According to HSE06, an adatom of Cr on free-standing monolayer 2H-WS2 (remark: not checked against measurements) has a binding energy of the free neutral atom to the sheet (positive if bound) of 0.48 eV.
According to r2SCAN+rVV10, phosphorus ad-atom on a free-standing single sheet of hexagonal BN (remark: not checked against measurements) has a binding energy of the free neutral atom to the sheet (positive if bound) of 0.13 eV.